First-principles data

With r²SCAN+D3(BJ), we obtain for Al2Cu (space group I4/mmm) (remark: doubtful: it includes the strain energy of another functional's geometry) an E_form of -0.08 eV per atom. Experiment gives Al2Cu (I4/mcm) a formation enthalpy of -9.75 kcal/mol, or -0.141 eV/atom (298 K).
With MACE-MPA-0 (machine-learned potential), we obtain for columbite CdNb₂O₆ an E_form of -2.44 eV per atom.
With DFT-HSE06, we obtain for P2 Rh2 Y1 (space group P4/nmm, No. 129) (remark: doubtful: it includes the strain energy of another functional's geometry) an E_form of -1.33 eV per atom.
Calculations on Ba2 Pd1 Se1 (space group R3̄m, No. 166) with DFT-HSE06 yield an E_form of -1.40 eV per atom.
Calculations on K4NiPdTe4 (space group C2/m) with MACE-MPA-0 (machine-learned potential) yield an E_form of -0.76 eV per atom.
With RPA@r²SCAN, we obtain for Ca2Pt (space group Fm-3m) (remark: doubtful: it includes the strain energy of another functional's geometry) an E_form of -0.69 eV per atom.
Calculations on As2 Ga7 P5 (space group I4̄m2, No. 119) with DFT-r2SCAN yield an E_form of -0.50 eV per atom.
With RPA@PBEsol, we obtain for Al1 Fe2 Ti1 (space group P4/mmm, No. 123) (remark: doubtful: it includes the strain energy of another functional's geometry) an E_form of -0.31 eV per atom.
Calculations on Ag1 Au1 Cu8 (space group P2/m, No. 10) with DFT-r2SCAN yield an E_form of 0.08 eV per atom.
With rVV10, we obtain for GePbC (space group P-3m1) (remark: doubtful: it includes the strain energy of another functional's geometry) an E_form of 0.86 eV per atom.
With N12, we obtain for Mo2AuSe4 (space group Fd-3m) (remark: not the ground state; doubtful) an E_form of -0.01 eV per atom.
With r²SCAN-L, we obtain for As4 Cd1 Ga2 Ge1 (space group I4̄2m, No. 121) an E_form of -0.26 eV per atom.